Computed values

Sn3Pb3Si2 (P3m1), +2% uniaxial strain along [1-100], other dimensions held
functional: MACE-MPA-0 (machine-learned potential)
strain energy per atom: 2.428 meV per atom
uniaxial stress σ (positive in tension): 1.136 GPa

rock-salt GeC (Fm-3m), +3% biaxial strain in the (001) plane
functional: PET-OMat-S (machine-learned potential)
strain energy per atom: 17.41 meV per atom
⟨σ_∥⟩ (tension positive): 8.214 GPa